Relaxed structures from a DFT study of these cases:
- bis(cyclopentadienyl)ruthenium adsorbed on hydroxylated rutile SnO2(110), with 4.7 terminal OH and 4.7 bridging OH per nm²
- the reaction O-H* + RuCp2 → O-Ru(C5H5)* + CpH (RuCp2 = bis(cyclopentadienyl)ruthenium) on hydroxylated rutile SnO2(110), with 4.7 terminal OH and 4.7 bridging OH per nm²

They can include metastable forms and reference structures, such as a clean host or a free molecule. Learned potentials proposed many of the starting structures, and made any amorphous part.

A slab (C10H34O108RuSn48), relaxed in r2SCAN+rVV10 with the first 90 atoms held:
201
Lattice="11.7086 0 0 4.0184 10.9974 0 0 0 35" pbc="T T F"
H 0.828 0.143 6.003
H 3.453 1.976 6.006
H 6.062 3.806 6
H 8.692 5.643 6.003
H 11.317 7.475 6.007
H 13.927 9.304 6.001
O 2.922 1.295 6.444
O 5.537 3.125 6.444
O 8.164 4.962 6.444
O 10.786 6.794 6.445
O 13.402 8.622 6.445
O 4.319 10.459 6.444
H 6.565 1.755 6.693
H 9.187 3.588 6.692
H 11.807 5.422 6.694
H 2.718 7.256 6.695
H 5.341 9.089 6.694
H 7.963 10.921 6.693
O 7.095 1.01 7.107
O 9.716 2.843 7.107
O 12.337 4.676 7.109
O 3.249 6.51 7.108
O 5.871 8.343 7.108
O 8.492 10.176 7.108
O 9.669 0.12 8.24
O 12.29 1.953 8.241
O 3.202 3.786 8.242
O 5.824 5.618 8.24
O 8.445 7.452 8.241
O 11.066 9.284 8.242
Sn 2.659 1.777 8.392
Sn 5.279 3.61 8.392
Sn 7.901 5.443 8.391
Sn 10.522 7.275 8.392
Sn 13.143 9.109 8.392
Sn 4.056 10.942 8.392
Sn 8.5 1.793 8.464
Sn 11.122 3.626 8.466
Sn 2.034 5.459 8.466
Sn 4.655 7.292 8.465
Sn 7.277 9.125 8.466
Sn 9.898 10.958 8.466
O 4.719 1.633 8.638
O 7.339 3.466 8.635
O 9.961 5.299 8.638
O 12.582 7.132 8.638
O 3.494 8.965 8.635
O 6.116 10.798 8.637
O 7.262 0.776 9.745
O 9.883 2.609 9.745
O 12.504 4.442 9.746
O 3.417 6.274 9.746
O 6.038 8.107 9.745
O 8.659 9.94 9.746
O 11.658 0.071 10.449
O 2.571 1.904 10.45
O 5.192 3.738 10.449
O 7.813 5.57 10.449
O 10.434 7.403 10.45
O 13.056 9.236 10.45
Sn 1.314 0.911 11.747
O 5.114 1.058 11.712
Sn 3.936 2.744 11.747
O 7.735 2.891 11.712
Sn 6.556 4.577 11.747
O 10.356 4.724 11.713
Sn 9.178 6.41 11.747
O 12.977 6.557 11.713
Sn 11.799 8.243 11.747
O 3.89 8.39 11.713
Sn 14.42 10.076 11.748
O 6.511 10.223 11.714
Sn 7.173 0.904 11.802
Sn 9.794 2.737 11.802
Sn 12.415 4.57 11.802
Sn 3.328 6.403 11.802
Sn 5.949 8.236 11.802
Sn 8.57 10.069 11.802
O 9.226 0.759 11.857
O 11.847 2.592 11.857
O 2.76 4.425 11.858
O 5.381 6.258 11.858
O 8.002 8.091 11.858
O 10.623 9.924 11.857
O 2.657 1.782 13.054
O 5.278 3.615 13.054
O 7.899 5.448 13.054
O 10.52 7.28 13.054
O 13.141 9.114 13.054
O 4.054 10.947 13.054
O 7.122 0.977 13.849
O 9.743 2.81 13.849
O 12.365 4.642 13.85
O 5.898 8.308 13.85
O 8.52 10.142 13.849
O 3.278 6.475 13.85
O 9.641 0.164 15.046
O 12.262 1.998 15.047
O 3.175 3.831 15.045
O 5.796 5.664 15.046
O 8.418 7.497 15.047
O 11.039 9.33 15.047
Sn 11.694 0.019 15.099
Sn 2.607 1.853 15.097
Sn 5.228 3.686 15.096
Sn 7.85 5.519 15.097
Sn 10.471 7.352 15.1
Sn 13.092 9.184 15.101
Sn 5.845 0.013 15.155
O 4.666 1.699 15.194
Sn 8.465 1.846 15.154
O 7.287 3.532 15.195
Sn 11.087 3.679 15.156
O 9.909 5.365 15.193
Sn 13.709 5.512 15.155
O 12.53 7.198 15.195
Sn 4.62 7.344 15.156
O 3.442 9.03 15.194
Sn 7.242 9.178 15.155
O 6.063 10.863 15.194
O 7.21 0.851 16.456
O 9.832 2.681 16.453
O 12.454 4.519 16.457
O 3.365 6.347 16.459
O 5.986 8.18 16.454
O 8.609 10.016 16.454
O 11.602 0.145 17.157
O 2.517 1.984 17.153
O 5.136 3.816 17.153
O 7.761 5.647 17.154
O 10.387 7.477 17.159
O 13.003 9.309 17.162
O 5.064 1.121 18.269
O 7.685 2.952 18.268
O 10.299 4.785 18.26
O 12.929 6.62 18.285
O 3.841 8.452 18.27
O 6.46 10.287 18.257
Sn 1.279 0.961 18.43
Sn 3.902 2.793 18.429
Sn 6.526 4.624 18.425
Sn 9.144 6.461 18.435
Sn 11.764 8.293 18.443
Sn 14.386 10.124 18.44
Sn 7.123 0.976 18.513
Sn 9.745 2.808 18.508
Sn 12.359 4.646 18.512
Sn 3.277 6.476 18.516
Sn 5.9 8.311 18.509
Sn 8.519 10.142 18.51
O 9.199 0.8 18.67
O 11.821 2.634 18.661
O 2.731 4.466 18.689
O 5.358 6.298 18.673
O 7.977 8.134 18.661
O 10.595 9.967 18.673
O 2.69 1.734 19.784
O 5.309 3.574 19.784
O 7.924 5.41 19.792
O 10.548 7.24 19.798
O 13.17 9.075 19.803
O 4.085 10.91 19.795
H 3.219 0.982 20.194
H 5.832 2.83 20.208
H 8.453 4.669 20.211
H 11.075 6.488 20.207
H 13.696 8.332 20.222
H 4.62 10.169 20.208
O 6.86 1.462 20.466
O 9.491 3.292 20.46
O 12.06 5.103 20.462
O 3.061 6.992 20.463
O 5.671 8.821 20.456
O 8.245 10.625 20.462
H 6.334 0.776 20.903
H 8.982 2.599 20.905
H 11.494 4.426 20.864
H 5.185 8.133 20.932
H 7.694 9.949 20.884
H 2.704 6.273 21.002
H 5.33 5.831 21.175
H 2.374 3.714 21.347
C 5.468 5.744 22.24
C 2.548 3.597 22.404
H 6.805 3.957 22.424
H 3.909 1.82 22.503
C 6.247 4.748 22.903
C 3.356 2.593 23.017
H 4.241 7.433 23.055
C 4.889 6.589 23.237
H 13.03 5.244 23.29
C 1.988 4.408 23.438
Ru 4.165 4.555 23.515
C 6.15 4.975 24.31
C 3.297 2.783 24.432
C 5.312 6.114 24.517
C 2.451 3.905 24.692
H 6.628 4.391 25.08
H 3.798 2.181 25.174
H 5.045 6.541 25.471
H 2.203 4.3 25.665

A slab (C10H34O108RuSn48), relaxed in r2SCAN+rVV10 with the first 90 atoms held:
201
Lattice="11.7086 0 0 4.0184 10.9974 0 0 0 35" pbc="T T F"
H 0.828 0.143 6.003
H 3.453 1.976 6.006
H 6.062 3.806 6
H 8.692 5.643 6.003
H 11.317 7.475 6.007
H 13.927 9.304 6.001
O 2.922 1.295 6.444
O 5.537 3.125 6.444
O 8.164 4.962 6.444
O 10.786 6.794 6.445
O 13.402 8.622 6.445
O 4.319 10.459 6.444
H 6.565 1.755 6.693
H 9.187 3.588 6.692
H 11.807 5.422 6.694
H 2.718 7.256 6.695
H 5.341 9.089 6.694
H 7.963 10.921 6.693
O 7.095 1.01 7.107
O 9.716 2.843 7.107
O 12.337 4.676 7.109
O 3.249 6.51 7.108
O 5.871 8.343 7.108
O 8.492 10.176 7.108
O 9.669 0.12 8.24
O 12.29 1.953 8.241
O 3.202 3.786 8.242
O 5.824 5.618 8.24
O 8.445 7.452 8.241
O 11.066 9.284 8.242
Sn 2.659 1.777 8.392
Sn 5.279 3.61 8.392
Sn 7.901 5.443 8.391
Sn 10.522 7.275 8.392
Sn 13.143 9.109 8.392
Sn 4.056 10.942 8.392
Sn 8.5 1.793 8.464
Sn 11.122 3.626 8.466
Sn 2.034 5.459 8.466
Sn 4.655 7.292 8.465
Sn 7.277 9.125 8.466
Sn 9.898 10.958 8.466
O 4.719 1.633 8.638
O 7.339 3.466 8.635
O 9.961 5.299 8.638
O 12.582 7.132 8.638
O 3.494 8.965 8.635
O 6.116 10.798 8.637
O 7.262 0.776 9.745
O 9.883 2.609 9.745
O 12.504 4.442 9.746
O 3.417 6.274 9.746
O 6.038 8.107 9.745
O 8.659 9.94 9.746
O 11.658 0.071 10.449
O 2.571 1.904 10.45
O 5.192 3.738 10.449
O 7.813 5.57 10.449
O 10.434 7.403 10.45
O 13.056 9.236 10.45
Sn 1.314 0.911 11.747
O 5.114 1.058 11.712
Sn 3.936 2.744 11.747
O 7.735 2.891 11.712
Sn 6.556 4.577 11.747
O 10.356 4.724 11.713
Sn 9.178 6.41 11.747
O 12.977 6.557 11.713
Sn 11.799 8.243 11.747
O 3.89 8.39 11.713
Sn 14.42 10.076 11.748
O 6.511 10.223 11.714
Sn 7.173 0.904 11.802
Sn 9.794 2.737 11.802
Sn 12.415 4.57 11.802
Sn 3.328 6.403 11.802
Sn 5.949 8.236 11.802
Sn 8.57 10.069 11.802
O 9.226 0.759 11.857
O 11.847 2.592 11.857
O 2.76 4.425 11.858
O 5.381 6.258 11.858
O 8.002 8.091 11.858
O 10.623 9.924 11.857
O 2.657 1.782 13.054
O 5.278 3.615 13.054
O 7.899 5.448 13.054
O 10.52 7.28 13.054
O 13.141 9.114 13.054
O 4.054 10.947 13.054
O 7.124 0.977 13.849
O 9.743 2.808 13.849
O 12.365 4.643 13.849
O 3.277 6.475 13.849
O 5.899 8.308 13.848
O 8.52 10.141 13.849
O 9.641 0.165 15.045
O 12.265 1.998 15.045
O 3.175 3.831 15.044
O 5.796 5.663 15.046
O 8.418 7.498 15.045
O 11.038 9.328 15.043
Sn 11.695 0.021 15.098
Sn 2.608 1.853 15.101
Sn 5.228 3.685 15.1
Sn 7.849 5.519 15.099
Sn 10.471 7.351 15.099
Sn 13.091 9.184 15.097
Sn 5.845 0.013 15.153
O 4.667 1.698 15.194
Sn 8.465 1.846 15.158
O 7.287 3.532 15.19
Sn 11.088 3.679 15.154
O 9.909 5.365 15.193
Sn 13.708 5.511 15.156
O 12.529 7.197 15.192
Sn 4.62 7.345 15.154
O 3.442 9.031 15.192
Sn 7.242 9.179 15.156
O 6.064 10.864 15.19
O 7.208 0.845 16.455
O 9.836 2.682 16.452
O 12.453 4.516 16.455
O 3.365 6.349 16.454
O 5.987 8.18 16.45
O 8.61 10.019 16.457
O 11.608 0.15 17.154
O 2.524 1.979 17.16
O 5.135 3.81 17.158
O 7.761 5.649 17.154
O 10.382 7.482 17.158
O 13 9.311 17.153
O 7.682 2.956 18.232
O 5.069 1.121 18.297
O 10.306 4.788 18.27
O 12.926 6.618 18.269
O 3.84 8.452 18.263
O 6.453 10.285 18.254
Sn 1.28 0.963 18.436
Sn 3.902 2.795 18.445
Sn 6.524 4.627 18.43
Sn 9.143 6.46 18.436
Sn 11.767 8.292 18.433
Sn 14.389 10.124 18.425
Sn 7.126 0.979 18.513
Sn 9.74 2.811 18.508
Sn 12.365 4.642 18.512
Sn 3.278 6.475 18.511
Sn 5.899 8.308 18.505
Sn 8.516 10.142 18.514
O 9.203 0.798 18.655
O 11.818 2.635 18.67
O 2.733 4.467 18.669
O 5.355 6.3 18.661
O 7.975 8.132 18.66
O 10.598 9.969 18.691
O 2.687 1.736 19.8
O 5.31 3.583 19.799
O 7.93 5.405 19.793
O 10.548 7.247 19.797
O 13.177 9.076 19.782
O 4.08 10.908 19.794
H 3.211 0.972 20.196
H 5.855 2.844 20.208
H 8.465 4.653 20.195
H 11.077 6.504 20.215
H 13.703 8.336 20.21
H 4.611 10.162 20.204
O 6.958 1.565 20.442
O 9.442 3.269 20.457
O 12.108 5.128 20.462
O 3.025 6.964 20.459
O 5.642 8.789 20.457
O 8.199 10.59 20.458
H 8.82 2.617 20.82
H 11.596 4.442 20.913
H 2.496 6.286 20.906
H 5.108 8.109 20.894
H 7.627 9.915 20.854
H 6.667 0.904 21.092
H 10.74 9.618 21.3
H 8.957 0.016 21.92
H 4.66 1.561 22.165
C 11.203 9.689 22.273
C 12.382 10.427 22.606
H 6.875 2.963 22.833
C 5.133 1.587 23.135
C 6.305 2.325 23.491
H 9.874 8.399 23.528
C 10.743 9.036 23.456
Ru 6.683 0.193 23.779
C 12.648 10.229 23.995
H 3.82 0.241 24.348
C 4.684 0.886 24.294
C 11.636 9.368 24.52
H 13.471 10.653 24.549
C 6.579 2.078 24.87
C 5.577 1.189 25.367
H 7.398 2.492 25.437
H 11.56 9.028 25.541
H 5.508 0.812 26.376

A slab (C5H28O108RuSn48), relaxed in r2SCAN+rVV10 with the first 90 atoms held:
190
Lattice="11.7086 0 0 4.0184 10.9974 0 0 0 35" pbc="T T F"
H 0.828 0.143 6.003
H 3.453 1.976 6.006
H 6.062 3.806 6
H 8.692 5.643 6.003
H 11.317 7.475 6.007
H 13.927 9.304 6.001
O 2.922 1.295 6.444
O 5.537 3.125 6.444
O 8.164 4.962 6.444
O 10.786 6.794 6.445
O 13.402 8.622 6.445
O 4.319 10.459 6.444
H 6.565 1.755 6.693
H 9.187 3.588 6.692
H 11.807 5.422 6.694
H 2.718 7.256 6.695
H 5.341 9.089 6.694
H 7.963 10.921 6.693
O 7.095 1.01 7.107
O 9.716 2.843 7.107
O 12.337 4.676 7.109
O 3.249 6.51 7.108
O 5.871 8.343 7.108
O 8.492 10.176 7.108
O 9.669 0.12 8.24
O 12.29 1.953 8.241
O 3.202 3.786 8.242
O 5.824 5.618 8.24
O 8.445 7.452 8.241
O 11.066 9.284 8.242
Sn 2.659 1.777 8.392
Sn 5.279 3.61 8.392
Sn 7.901 5.443 8.391
Sn 10.522 7.275 8.392
Sn 13.143 9.109 8.392
Sn 4.056 10.942 8.392
Sn 8.5 1.793 8.464
Sn 11.122 3.626 8.466
Sn 2.034 5.459 8.466
Sn 4.655 7.292 8.465
Sn 7.277 9.125 8.466
Sn 9.898 10.958 8.466
O 4.719 1.633 8.638
O 7.339 3.466 8.635
O 9.961 5.299 8.638
O 12.582 7.132 8.638
O 3.494 8.965 8.635
O 6.116 10.798 8.637
O 7.262 0.776 9.745
O 9.883 2.609 9.745
O 12.504 4.442 9.746
O 3.417 6.274 9.746
O 6.038 8.107 9.745
O 8.659 9.94 9.746
O 11.658 0.071 10.449
O 2.571 1.904 10.45
O 5.192 3.738 10.449
O 7.813 5.57 10.449
O 10.434 7.403 10.45
O 13.056 9.236 10.45
Sn 1.314 0.911 11.747
O 5.114 1.058 11.712
Sn 3.936 2.744 11.747
O 7.735 2.891 11.712
Sn 6.556 4.577 11.747
O 10.356 4.724 11.713
Sn 9.178 6.41 11.747
O 12.977 6.557 11.713
Sn 11.799 8.243 11.747
O 3.89 8.39 11.713
Sn 14.42 10.076 11.748
O 6.511 10.223 11.714
Sn 7.173 0.904 11.802
Sn 9.794 2.737 11.802
Sn 12.415 4.57 11.802
Sn 3.328 6.403 11.802
Sn 5.949 8.236 11.802
Sn 8.57 10.069 11.802
O 9.226 0.759 11.857
O 11.847 2.592 11.857
O 2.76 4.425 11.858
O 5.381 6.258 11.858
O 8.002 8.091 11.858
O 10.623 9.924 11.857
O 2.657 1.782 13.054
O 5.278 3.615 13.054
O 7.899 5.448 13.054
O 10.52 7.28 13.054
O 13.141 9.114 13.054
O 4.054 10.947 13.054
O 12.357 4.652 13.848
O 3.269 6.484 13.845
O 5.906 8.296 13.843
O 8.529 10.128 13.848
O 7.139 0.967 13.853
O 9.735 2.814 13.851
O 12.26 2.002 15.028
O 3.172 3.837 15.026
O 11.042 9.33 15.047
Sn 5.85 0.016 15.144
Sn 11.708 0.027 15.114
O 9.652 0.173 15.06
Sn 2.609 1.852 15.102
Sn 5.216 3.679 15.117
Sn 7.843 5.507 15.09
O 5.787 5.656 15.056
Sn 4.617 7.346 15.143
Sn 10.474 7.35 15.093
O 8.418 7.491 15.061
Sn 7.244 9.173 15.149
Sn 13.098 9.192 15.089
O 4.674 1.692 15.17
Sn 8.465 1.845 15.169
O 7.275 3.52 15.193
Sn 11.087 3.679 15.155
O 9.906 5.368 15.199
Sn 13.705 5.511 15.155
O 12.532 7.205 15.2
O 3.445 9.039 15.196
O 6.072 10.855 15.169
O 3.357 6.365 16.446
O 5.971 8.196 16.438
O 7.206 0.826 16.479
O 9.821 2.699 16.457
O 12.443 4.529 16.457
O 8.626 10.017 16.453
O 2.541 1.958 17.122
O 7.743 5.6 17.135
O 13.012 9.35 17.143
O 11.664 0.17 17.181
O 5.107 3.755 17.188
O 10.396 7.496 17.157
O 7.676 2.948 18.265
O 10.301 4.82 18.276
O 12.917 6.63 18.27
O 3.849 8.456 18.275
O 6.47 10.274 18.328
O 5.086 1.071 18.37
Sn 6.493 4.606 18.427
Sn 9.115 6.452 18.382
Sn 11.807 8.3 18.391
Sn 14.425 10.153 18.419
Sn 1.329 1.012 18.519
Sn 7.138 0.976 18.54
Sn 3.851 2.757 18.523
Sn 9.734 2.831 18.513
Sn 12.366 4.645 18.522
Sn 3.281 6.478 18.498
O 7.96 8.099 18.527
Sn 5.898 8.297 18.492
Sn 8.494 10.131 18.49
O 5.347 6.293 18.646
O 9.211 0.808 18.667
O 11.78 2.667 18.662
O 2.721 4.508 18.657
O 10.626 9.929 18.878
O 2.64 1.811 19.77
O 5.307 3.593 19.823
O 7.91 5.423 19.774
O 10.483 7.335 19.819
O 13.228 9.065 19.756
O 4.076 10.912 19.823
H 8.445 4.677 20.185
H 11.014 6.58 20.234
H 13.762 8.308 20.154
H 4.609 10.187 20.242
H 5.832 2.866 20.254
O 6.964 1.496 20.496
O 9.44 3.311 20.464
O 12.04 5.223 20.459
O 3.006 6.953 20.458
O 5.736 8.73 20.469
O 8.491 9.929 20.518
H 7.653 9.524 20.806
H 8.849 2.648 20.854
H 11.539 4.529 20.912
H 2.467 6.256 20.861
H 5.245 8.033 20.923
H 6.539 0.774 20.984
Ru 10.309 9.13 21.271
H 12.675 10.502 22.002
H 12.725 7.813 22.199
C 11.896 9.885 22.425
C 11.918 8.461 22.505
C 10.639 10.365 22.943
C 10.648 8.045 23.027
H 6.327 0.399 23.07
H 10.321 7.023 23.158
C 9.866 9.212 23.309
H 8.856 9.22 23.69

A slab (C5H28O108RuSn48), relaxed in r2SCAN+rVV10 with the first 90 atoms held:
190
Lattice="11.7086 0 0 4.0184 10.9974 0 0 0 35" pbc="T T F"
H 0.828 0.143 6.003
H 3.453 1.976 6.006
H 6.062 3.806 6
H 8.692 5.643 6.003
H 11.317 7.475 6.007
H 13.927 9.304 6.001
O 2.922 1.295 6.444
O 5.537 3.125 6.444
O 8.164 4.962 6.444
O 10.786 6.794 6.445
O 13.402 8.622 6.445
O 4.319 10.459 6.444
H 6.565 1.755 6.693
H 9.187 3.588 6.692
H 11.807 5.422 6.694
H 2.718 7.256 6.695
H 5.341 9.089 6.694
H 7.963 10.921 6.693
O 7.095 1.01 7.107
O 9.716 2.843 7.107
O 12.337 4.676 7.109
O 3.249 6.51 7.108
O 5.871 8.343 7.108
O 8.492 10.176 7.108
O 9.669 0.12 8.24
O 12.29 1.953 8.241
O 3.202 3.786 8.242
O 5.824 5.618 8.24
O 8.445 7.452 8.241
O 11.066 9.284 8.242
Sn 2.659 1.777 8.392
Sn 5.279 3.61 8.392
Sn 7.901 5.443 8.391
Sn 10.522 7.275 8.392
Sn 13.143 9.109 8.392
Sn 4.056 10.942 8.392
Sn 8.5 1.793 8.464
Sn 11.122 3.626 8.466
Sn 2.034 5.459 8.466
Sn 4.655 7.292 8.465
Sn 7.277 9.125 8.466
Sn 9.898 10.958 8.466
O 4.719 1.633 8.638
O 7.339 3.466 8.635
O 9.961 5.299 8.638
O 12.582 7.132 8.638
O 3.494 8.965 8.635
O 6.116 10.798 8.637
O 7.262 0.776 9.745
O 9.883 2.609 9.745
O 12.504 4.442 9.746
O 3.417 6.274 9.746
O 6.038 8.107 9.745
O 8.659 9.94 9.746
O 11.658 0.071 10.449
O 2.571 1.904 10.45
O 5.192 3.738 10.449
O 7.813 5.57 10.449
O 10.434 7.403 10.45
O 13.056 9.236 10.45
Sn 1.314 0.911 11.747
O 5.114 1.058 11.712
Sn 3.936 2.744 11.747
O 7.735 2.891 11.712
Sn 6.556 4.577 11.747
O 10.356 4.724 11.713
Sn 9.178 6.41 11.747
O 12.977 6.557 11.713
Sn 11.799 8.243 11.747
O 3.89 8.39 11.713
Sn 14.42 10.076 11.748
O 6.511 10.223 11.714
Sn 7.173 0.904 11.802
Sn 9.794 2.737 11.802
Sn 12.415 4.57 11.802
Sn 3.328 6.403 11.802
Sn 5.949 8.236 11.802
Sn 8.57 10.069 11.802
O 9.226 0.759 11.857
O 11.847 2.592 11.857
O 2.76 4.425 11.858
O 5.381 6.258 11.858
O 8.002 8.091 11.858
O 10.623 9.924 11.857
O 2.657 1.782 13.054
O 5.278 3.615 13.054
O 7.899 5.448 13.054
O 10.52 7.28 13.054
O 13.141 9.114 13.054
O 4.054 10.947 13.054
O 7.134 0.968 13.843
O 9.739 2.819 13.846
O 12.358 4.652 13.847
O 8.527 10.129 13.846
O 3.276 6.486 13.85
O 5.9 8.291 13.852
O 12.26 2.003 15.025
O 3.171 3.834 15.024
O 8.417 7.493 15.047
Sn 5.849 0.012 15.144
Sn 11.706 0.028 15.116
O 9.653 0.171 15.056
Sn 2.607 1.851 15.104
Sn 5.216 3.677 15.113
Sn 7.841 5.514 15.088
O 5.786 5.659 15.058
Sn 10.472 7.348 15.095
Sn 7.238 9.172 15.143
Sn 13.101 9.188 15.093
O 11.042 9.327 15.054
O 4.671 1.689 15.169
Sn 8.468 1.85 15.15
O 7.278 3.53 15.193
Sn 11.09 3.681 15.156
O 9.903 5.365 15.198
Sn 13.707 5.511 15.151
O 12.529 7.202 15.198
Sn 4.622 7.347 15.17
O 3.453 9.037 15.194
O 6.069 10.855 15.172
O 7.209 0.853 16.44
O 9.827 2.695 16.447
O 8.605 9.999 16.445
O 12.445 4.533 16.46
O 3.353 6.357 16.453
O 6.003 8.188 16.478
O 2.526 1.958 17.129
O 7.727 5.648 17.136
O 13.033 9.319 17.141
O 11.674 0.157 17.184
O 5.092 3.772 17.177
O 10.371 7.473 17.16
O 7.681 2.951 18.243
O 3.837 8.454 18.249
O 5.08 1.111 18.297
O 10.298 4.801 18.273
O 12.903 6.637 18.292
Sn 6.485 4.602 18.408
Sn 9.12 6.429 18.391
Sn 11.779 8.316 18.397
Sn 14.415 10.146 18.423
O 6.502 10.257 18.382
Sn 1.328 0.997 18.526
Sn 7.135 0.978 18.495
Sn 3.845 2.76 18.518
Sn 9.741 2.812 18.502
Sn 12.363 4.647 18.528
Sn 3.268 6.486 18.504
Sn 5.895 8.299 18.547
Sn 8.536 10.159 18.476
O 9.211 0.807 18.635
O 10.618 9.964 18.597
O 11.79 2.661 18.668
O 2.718 4.507 18.673
O 5.346 6.292 18.655
O 8 8.104 18.809
O 7.911 5.362 19.75
O 2.671 1.761 19.778
O 5.311 3.583 19.816
O 10.483 7.339 19.825
O 13.166 9.102 19.779
O 4.069 10.906 19.819
H 8.441 4.601 20.148
H 5.837 2.845 20.229
H 11.007 6.588 20.248
H 13.69 8.363 20.199
H 4.583 10.152 20.233
O 6.935 1.433 20.46
O 9.432 3.285 20.458
O 12.027 5.198 20.464
O 3.039 6.983 20.462
O 5.505 8.693 20.492
O 8.711 10.168 20.526
H 4.833 8.056 20.789
H 6.446 0.719 20.894
H 8.872 2.599 20.855
H 11.528 4.496 20.905
H 2.534 6.295 20.917
H 7.956 10.626 20.918
Ru 8.882 8.173 21.311
H 6.717 6.477 21.886
H 9.185 5.431 22.2
C 7.551 6.966 22.366
C 8.865 6.415 22.51
C 7.541 8.3 22.905
H 6.69 8.961 22.933
C 9.691 7.43 23.094
H 10.752 7.352 23.287
C 8.876 8.584 23.351
H 9.224 9.518 23.768

A slab (C5H28O108RuSn48), relaxed in r2SCAN+rVV10 with the first 90 atoms held:
190
Lattice="11.7086 0 0 4.0184 10.9974 0 0 0 35" pbc="T T F"
H 0.828 0.143 6.003
H 3.453 1.976 6.006
H 6.062 3.806 6
H 8.692 5.643 6.003
H 11.317 7.475 6.007
H 13.927 9.304 6.001
O 2.922 1.295 6.444
O 5.537 3.125 6.444
O 8.164 4.962 6.444
O 10.786 6.794 6.445
O 13.402 8.622 6.445
O 4.319 10.459 6.444
H 6.565 1.755 6.693
H 9.187 3.588 6.692
H 11.807 5.422 6.694
H 2.718 7.256 6.695
H 5.341 9.089 6.694
H 7.963 10.921 6.693
O 7.095 1.01 7.107
O 9.716 2.843 7.107
O 12.337 4.676 7.109
O 3.249 6.51 7.108
O 5.871 8.343 7.108
O 8.492 10.176 7.108
O 9.669 0.12 8.24
O 12.29 1.953 8.241
O 3.202 3.786 8.242
O 5.824 5.619 8.24
O 8.445 7.452 8.241
O 11.066 9.284 8.242
Sn 2.659 1.777 8.392
Sn 5.279 3.61 8.392
Sn 7.901 5.443 8.391
Sn 10.522 7.275 8.392
Sn 13.143 9.109 8.392
Sn 4.056 10.942 8.392
Sn 8.5 1.793 8.464
Sn 11.122 3.626 8.466
Sn 2.034 5.459 8.466
Sn 4.655 7.292 8.465
Sn 7.277 9.125 8.466
Sn 9.898 10.958 8.466
O 4.719 1.633 8.638
O 7.339 3.466 8.635
O 9.961 5.299 8.638
O 12.582 7.132 8.639
O 3.494 8.965 8.635
O 6.116 10.798 8.637
O 7.262 0.776 9.745
O 9.883 2.609 9.745
O 12.504 4.442 9.746
O 3.417 6.274 9.745
O 6.038 8.107 9.745
O 8.659 9.94 9.746
O 11.658 0.071 10.449
O 2.571 1.904 10.45
O 5.192 3.738 10.449
O 7.813 5.571 10.449
O 10.434 7.403 10.45
O 13.055 9.236 10.45
Sn 1.314 0.911 11.747
O 5.114 1.058 11.712
Sn 3.936 2.744 11.747
O 7.735 2.891 11.712
Sn 6.556 4.577 11.747
O 10.356 4.724 11.713
Sn 9.178 6.41 11.747
O 12.977 6.557 11.713
Sn 11.799 8.243 11.747
O 3.89 8.39 11.713
Sn 14.42 10.076 11.748
O 6.511 10.223 11.714
Sn 7.173 0.905 11.802
Sn 9.794 2.737 11.802
Sn 12.415 4.57 11.802
Sn 3.328 6.403 11.802
Sn 5.949 8.236 11.802
Sn 8.57 10.069 11.802
O 9.226 0.759 11.857
O 11.847 2.592 11.857
O 2.76 4.425 11.857
O 5.381 6.258 11.858
O 8.002 8.091 11.858
O 10.623 9.924 11.857
O 2.657 1.782 13.054
O 5.278 3.615 13.054
O 7.899 5.448 13.054
O 10.52 7.281 13.055
O 13.141 9.114 13.055
O 4.054 10.947 13.054
O 8.52 10.143 13.846
O 7.128 0.979 13.851
O 9.744 2.807 13.853
O 12.367 4.641 13.853
O 3.279 6.474 13.855
O 5.893 8.305 13.852
Sn 5.849 0.017 15.143
Sn 11.695 0.018 15.099
O 9.642 0.164 15.062
Sn 2.607 1.852 15.099
O 12.263 1.996 15.057
Sn 5.23 3.687 15.098
O 3.176 3.83 15.061
Sn 7.851 5.516 15.1
O 5.798 5.666 15.058
Sn 10.471 7.35 15.098
O 8.417 7.495 15.052
Sn 7.238 9.173 15.138
Sn 13.093 9.183 15.1
O 11.039 9.329 15.056
O 4.666 1.699 15.202
Sn 8.468 1.847 15.162
O 7.288 3.532 15.2
Sn 11.088 3.678 15.154
O 9.909 5.364 15.203
Sn 13.709 5.512 15.157
O 12.529 7.197 15.203
Sn 4.62 7.345 15.164
O 3.443 9.03 15.203
O 6.065 10.862 15.205
O 8.605 10.01 16.433
O 7.203 0.852 16.463
O 9.836 2.683 16.463
O 12.452 4.515 16.461
O 3.364 6.354 16.467
O 5.985 8.201 16.47
O 11.618 0.132 17.169
O 2.513 1.974 17.169
O 5.145 3.815 17.162
O 7.759 5.651 17.166
O 10.381 7.474 17.164
O 13.01 9.302 17.167
O 5.036 1.108 18.275
O 7.688 2.961 18.267
O 10.308 4.784 18.291
O 12.928 6.616 18.284
O 3.846 8.455 18.306
Sn 1.274 0.964 18.443
Sn 3.903 2.8 18.428
Sn 6.525 4.625 18.446
Sn 9.146 6.455 18.44
Sn 11.768 8.285 18.437
Sn 14.384 10.125 18.444
O 6.483 10.297 18.357
Sn 7.116 0.986 18.518
Sn 9.743 2.807 18.516
Sn 12.369 4.639 18.512
Sn 3.282 6.474 18.52
Sn 5.905 8.305 18.526
Sn 8.536 10.129 18.459
O 9.201 0.798 18.679
O 11.819 2.634 18.687
O 2.735 4.467 18.676
O 5.357 6.299 18.689
O 7.985 8.138 18.684
O 10.596 9.952 18.668
O 2.665 1.782 19.818
O 5.316 3.547 19.801
O 7.931 5.412 19.811
O 10.557 7.229 19.811
O 13.173 9.065 19.815
O 4.083 10.908 19.816
H 5.831 2.78 20.201
H 8.46 4.66 20.214
H 11.089 6.468 20.197
H 13.71 8.309 20.205
H 4.616 10.165 20.221
H 3.182 1.078 20.265
O 6.783 1.356 20.46
O 9.452 3.26 20.476
O 12.11 5.119 20.472
O 3.003 6.942 20.476
O 5.678 8.778 20.49
O 8.411 10.536 20.511
H 8.857 2.595 20.853
H 11.585 4.432 20.905
H 2.456 6.257 20.888
H 5.152 8.094 20.928
H 7.841 9.866 20.918
Ru 10.199 10.917 21.665
H 11.316 8.336 22.105
H 12.913 10.503 22.311
C 11.073 9.248 22.627
C 11.926 10.41 22.737
C 9.852 9.521 23.306
C 7.178 0.419 23.437
H 9.002 8.858 23.364
H 7.514 1.421 23.658
C 9.894 10.874 23.754
H 5.083 0.402 24.264
